Computed values

DD-RSH-CAM run on YCO (C2/m) finished: theoretical energy gap = 5.1 eV
HSE run on CdZn4Se5 (I-4m2) finished: lowest q = 0 optical phonon frequency ν_opt (minus sign if imaginary) = 43.59 cm⁻¹
GGA-PBEsol run on RbMgH3 (R-3m) finished: volume per atom = 15 Å^3/atom
SCAN run on NbPtAl2 (P4/mmm), ε_[001] = -1.5%, uniaxial (remark: doubtful: it relaxed to a cell whose proportions differ from the given one's by over 8%) finished: theoretical energy gap = 0.0 eV
GGA-PBEsol run on Sr2Pb3GeSb3As (Cm) finished: heat of formation = -0.4 eV/atom
LDA run on CaRhP (P-6m2) (remark: without LO-TO splitting) finished: highest phonon wavenumber at q = 0 (without LO–TO splitting) = 393 cm⁻¹
M06-SX run on ScHf5 (P-62m) finished: DOS within ~0.2 eV of EF = 0.366 states/eV per atom
mBEEF run on Ba2OsBiO6 (R-3) (remark: not the ground state) finished: volume per atom = 15 Å^3/atom
GGA-PBEsol run on Al2PSb (R3m) (remark: without LO-TO splitting) finished: highest phonon wavenumber at q = 0 (without LO–TO splitting) = 427 cm⁻¹
GGA-PBEsol run on Na2PbCdCl6 (R3), ε_[1-100] = +1%, uniaxial finished: energy relative to the unstrained structure = 0.182 meV atom⁻¹, stress along the uniaxial loading direction (positive for tension) = 0.223 GPa
r²SCAN run on GdYMn2Fe2Si4 (C222) (remark: doubtful) finished: ΔE_mix vs. I-4m2 YMnFeSi2 and I-4m2 GdMnFeSi2 = 6.277 meV atom⁻¹, ν_VRH = 0.183, longitudinal sound velocity vl (polycrystalline) = 5.972 km/s, transverse elastic wave velocity in the polycrystal = 3.718 km/s, ΘD (elastic) = 486.2 K
vdW-DF-cx run on MnPt8 (I4/mmm), shear strain of +6.75% between the [100] and [001] directions finished: net spin moment = 0.5 μB/atom